First-principles data

InScN2 (space group P3m1) was studied in PET-MAD-S 1.6 (machine-learned potential), where its bulk elastic modulus equals 132 GPa. Within GGA-PBEsol, hexagonal NbTiN2 (space group P-6m2) is found to have a bulk elastic modulus of 315 GPa.